First-principles data

According to r²SCAN, Hg6 S1 Se1 Te4 (space group Cm, monoclinic) has a Hg₃SeTe₂–Hg₃STe₂ mixing energy (Cm endmembers as reference) of 0.456 meV atom⁻¹.